Q: What does HSE06 give for a (110) slab of Y13Gd3O24 [#5] (O termination above GdO, from the bulk band edges)?
A: The conduction band minimum below the vacuum level is 0.37 eV.

Q: What does r2SCAN+rVV10 give for the (010) surface of HgCd2Te2Se [Cmc21] (ending in HgTe2Se over 2 Cd, from the bulk band edges)?
A: The conduction band minimum below the vacuum level is 4.93 eV.

Q: What does HSE06 give for a (100) slab of pyroxmangite (manganese metasilicate) [#2] (O (out of MnO3) termination above Mn (out of MnO), O (out of MnO), MnO2 (out of MnO3) and Si, from the bulk band edges)?
A: The conduction band minimum below the vacuum level is 2.57 eV.

Q: What does r2SCAN give for a (101) slab of Cd2Si2As3P [#5] (As termination above Cd2Si2AsP, from the bulk band edges)?
A: The conduction band minimum below the vacuum level is 3.96 eV.

Task: estimate the HSE06 result for a (110) slab of In2SeS2 [#109] (In termination above half a plane of S and Se, from the bulk band edges).
Answer: conduction band minimum below the vacuum level 3.70 eV

Task: estimate the HSE06 result for a (010) slab of FeMg2Na2H8 [#55] (H termination above NaH, from the bulk band edges).
Answer: conduction band minimum below the vacuum level 1.08 eV

Task: estimate the r2SCAN result for the (10-1) surface of Na2PdO3 [C2/m] (ending in O over Na2PdO, from the bulk band edges).
Answer: conduction band minimum below the vacuum level 3.36 eV

Task: estimate the HSE06 result for a (10-10) slab of hexagonal gallium(III) sulfide (Ga termination above Ga3S6, from the bulk band edges).
Answer: conduction band minimum below the vacuum level 3.56 eV

Task: estimate the HSE06 result for a (001) slab of Al2KBr7 [#14] (Br (out of KBr3) termination above AlBr, Br, KBr2 (out of KBr3) and Br, from the bulk band edges).
Answer: conduction band minimum below the vacuum level 2.72 eV

Task: estimate the r2SCAN+rVV10 result for a (0001) slab of ZrP2O6F2 [#164] (F termination above P, from the bulk band edges).
Answer: conduction band minimum below the vacuum level 3.50 eV

Q: What does HSE06 give for a (11-20) slab of ordered In0.5Al0.5As [#160] (InAlAs2 termination above InAlAs2, from the bulk band edges)?
A: The conduction band minimum below the vacuum level is 3.88 eV.

Q: What does r2SCAN give for the (011) surface of AgBiZrS4 [Imma] (ending in half a plane of Bi over Ag, from the bulk band edges)?
A: The conduction band minimum below the vacuum level is 4.16 eV.